First-principles data

According to r2SCAN+U, orthorhombic BiFeO4 (Cmmm, no. 65) has an energy above hull of 42 meV/atom, a density of 7.53 g/cm³ and a formation energy with spin-orbit coupling of -1.189 eV/atom.

According to r2SCAN, orthorhombic TiPTe (Immm, no. 71) (remark: metallic, and in good metals electrons carry most of the heat) has a bulk over shear modulus of 1.39, a longitudinal sound speed of 5.11 km/s, a transverse sound speed of 3.10 km/s, a mean sound speed of 3.43 km/s, a Debye temperature of 374 K and a minimum lattice thermal conductivity of 0.85 W/(m K).

According to r2SCAN, monoclinic SmNi2B2 (C2/c, no. 15) has an absorption of a small sphere in water (400 to 700 nm) of 19 μm²/μm³ and an absorption of a small sphere in water (700 to 1350 nm) of 6.1 μm²/μm³.

According to HSE06, trigonal CrTeCl (P3m1, no. 156) has a calculated least direct gap of 2.06 eV and a calculated band gap with spin-orbit coupling of 0.73 eV.

According to r2SCAN, MnNi3Ga (C2/c) has a calculated band gap of 0.0 eV.

According to r2SCAN, monoclinic K3Na2CuF9 (P2_1/m, no. 11) has a states at the Fermi level per eV per atom of its element (Cu 3d) of 0.31 and a states at the Fermi level per eV per atom of its element (F 2p) of 0.68.

According to r2SCAN+rVV10 shifted to the HSE06 gap, BiNpBr6 (C2/m) has a refractive index at long wavelengths of 2.12, an electronic permittivity of 4.49, a refractive index at 589 nm of 2.27, a birefringence at long wavelengths of 0.194, a birefringence at 589 nm of 0.379 and an onset of direct absorption at 1 per μm of 2.68 eV.

According to r2SCAN, tetragonal LaPdCuGe2 (P4/nmm, no. 129) has a bulk modulus of 108 GPa.